r²SCAN run on HoZn5 (P63/mmc) finished: average Bader charge of Ho = 1.52 e, average Bader charge of Zn = -0.30 e
r2SCAN+rVV10 run on SrTl2Po2 (R-3m) finished: average Bader charge of Sr = 1.44 e, average Bader charge of Tl = 0.33 e, average Bader charge of Po = -1.05 e
r²SCAN run on MgNb5O8 (P4/m) finished: average Bader charge of Mg = 1.83 e, average Bader charge of Nb = 1.74 e, average Bader charge of O = -1.31 e
r²SCAN run on Y3Cu4Ga2 (C2/m) finished: average Bader charge of Y = 1.68 e, average Bader charge of Cu = -0.87 e, average Bader charge of Ga = -0.78 e
r²SCAN run on TiNi6Zn (P4/mmm) finished: average Bader charge of Ti = 1.44 e, average Bader charge of Ni = -0.30 e, average Bader charge of Zn = 0.33 e
r²SCAN run on YRhSn (P-62m) finished: average Bader charge of Y = 1.67 e, average Bader charge of Rh = -1.42 e, average Bader charge of Sn = -0.25 e
r²SCAN run on LaPt2Si2 (P4/nmm) finished: average Bader charge of La = 1.63 e, average Bader charge of Pt = -1.56 e, average Bader charge of Si = 0.74 e
r²SCAN run on MnNi6Zn5 (Cmmm) finished: average Bader charge of Mn = 0.65 e, average Bader charge of Ni = -0.28 e, average Bader charge of Zn = 0.21 e